DFT results

TaZr2Hf3N6 [P3m1] | HISS | electronic density of states near the Fermi level (within about 0.4 eV) 0.207 states/eV per atom
PbSn3 [I-42d] | HSE06 (remark: doubtful: the k-mesh, or the interpolation on it, may be too coarse) | electronic density of states near the Fermi level (within about 0.2 eV) 0.425 states/eV per atom
SiSSe [P2_1/c], +2% strain along the [001] axis, no transverse cell relaxation | r2SCAN+D3(BJ) | median of the energy distribution of optical transitions 6.862 eV | elastic strain energy 1.882 meV/atom | uniaxial stress (+ tensile, − compressive) 1.256 GPa
ordered Hf0.25Zr0.75O2 [P1] | WC | volume 11.2 A^3/atom
PtSnZrSe6 [P3m1], +2% isotropic strain within the (0001) plane | rVV10 | volume 25.4 A^3/atom
SnIn4Cu3 [P4mm] | PBEsol | formation enthalpy 0.08 eV per atom
ordered InAs0.5P0.5 [P4/mmm], shear strain of +2.25% between the [001] and [110] directions | BEEF-vdW (remark: doubtful: the k-mesh, or the interpolation on it, may be too coarse) | elastic strain energy 0.486 meV/atom | τ 0.377 GPa
HfAgBaKS4 [P-42c] | HSE06 | volumetric mass density 4.378 g cm⁻³ | average nearest-neighbor distance 2.606 Å | unit-cell parameter a 7.418 Å | unit-cell edge length c 8.147 Å | mean bond length between the K site and its 4 nearest neighbours 2.925 Å
Ni3IrV4 [R-3m], at 4.5 GPa | PBEsol | volume 12.0 A^3/atom
Ga4Al3Sb4As3 [Imm2] | PBEsol | hole conductivity effective mass (directional harmonic mean) 0.096 m0
AlIn5P6 [C2/m] | PBEsol | calculated energy gap 0.00 eV
CrHf3Ta2N6 [C2/m] | PET-OMat-S (machine-learned potential) | formation enthalpy -1.08 eV per atom